Computed values

Q: What does optB86b-vdW give for ZrTiSe4 in P2/m?
A: The total magnetic moment per atom is 0.00 Bohr magnetons per atom.

Q: What does DFT (r2SCAN) give for CGeTa2 in P6_3/mmc, no. 194?
A: The total magnetic moment per atom is 0.00 Bohr magnetons per atom.